r²SCAN gives Pd₉TiMg₂ (P4/mmm, tetragonal) a lattice constant a of 3.911 Å and a cell parameter along the c axis of 11.81 Å. r²SCAN predicts that ZrYP₂ (R3̄m, rhombohedral) has a lattice constant a of 3.851 Å, a cell parameter along the c axis of 19.09 Å, a volumetric mass density of 4.919 g cm⁻³, an average distance from each atom to its closest neighbor of 2.707 Å and a minimum nearest-neighbour distance of 2.679 Å. r²SCAN predicts that a Cd_Si center (site 3 of 4) in 8H-SiC (3.12% Cd) has a lattice constant a of 3.088 Å, a cell parameter along the c axis of 20.31 Å, a doped-site bond distance d_avg, averaged over the 4 nearest neighbours of 2.166 Å and a relative change in volume per atom of 1.559 %. r²SCAN predicts that RbAgInCl6 (C2) has a lattice constant a of 6.994 Å, a lattice parameter b of 11.10 Å, a cell parameter along the c axis of 7.277 Å, a volumetric mass density of 3.071 g cm⁻³, an average distance from each atom to its closest neighbor of 2.564 Å and a β (conventional cell) of 94.10 degrees. r²SCAN predicts that a Pb_Sb center (site 1 of 2) in Ni₄TiZr₂Sb₄ (I4̄2m, tetragonal) (1 in 12) has a lattice constant a of 6.005 Å, a cell parameter along the c axis of 11.99 Å, a doped-site bond distance d_avg, averaged over the 4 nearest neighbours of 2.674 Å and a relative change in volume per atom of 0.625 %. r²SCAN gives a Ge_In center in InSc₂YN₄ (Pmmm, orthorhombic) (1 in 4) a lattice constant a of 3.265 Å, a lattice parameter b of 4.682 Å, a cell parameter along the c axis of 6.477 Å, a doped-site bond distance d_avg, averaged over the 6 nearest neighbours of 2.165 Å and a relative change in volume per atom of -1.958 %. r²SCAN predicts that an As_Si center in AgPt₅Si (P4/mmm, tetragonal) (1 in 4) has a lattice constant a of 3.928 Å, a cell parameter along the c axis of 7.152 Å, a doped-site bond distance d_avg, averaged over the 8 nearest neighbours of 2.498 Å and a relative change in volume per atom of 0.895 %. r²SCAN predicts that Ga₃InAsSb₃ (Pm, monoclinic) has a lattice constant a of 7.114 Å, a lattice parameter b of 4.314 Å and a cell parameter along the c axis of 7.509 Å.